DFT results

Calculations on a Cl atom (in BCl; bonded to B) of the adsorbed product of the step O-H* + O-BCl2* → (O)2BCl* + HCl (earlier: BCl3 binds at O-H and loses Cl as HCl) on hydroxylated α-Al2O3(0001) (15.3 bridging OH/nm²) (coverage 0.73 per nm²) with r2SCAN on r2SCAN+rVV10 geometries (remark: the product may have lower forms) yield an adsorbate's gain of Bader electrons with the core hole (which overstates the charge transfer) of 0.19.